rhombohedral SnCd4Se2Te3 (R3m)
functional: r²SCAN
heat of formation: -0.5 eV/atom

tetragonal BaGa2Sb (P4mm)
functional: PET-OMat-S (machine-learned potential)
heat of formation: -0.5 eV/atom

cubic K2LiGaF6 (Fm-3m)
functional: MS2
remark: doubtful: it includes the strain energy of another functional's geometry
heat of formation: -2.8 eV/atom

tetragonal Pt4Pd3Si (I4/mmm)
functional: r²SCAN
heat of formation: -0.2 eV/atom

rhombohedral Hf2V3Rh (R-3m)
functional: LAK
remark: doubtful: it includes the strain energy of another functional's geometry
heat of formation: -0.4 eV/atom

monoclinic AgAlSe2O8 (C2/m)
functional: BLYP
remark: doubtful: it includes the strain energy of another functional's geometry
heat of formation: -0.7 eV/atom

tetragonal MnFe2CuN (P4/mmm)
functional: r²SCAN
heat of formation: -0.1 eV/atom

Hf3NbCN3 (Pmmm)
functional: r²SCAN
heat of formation: -1.5 eV/atom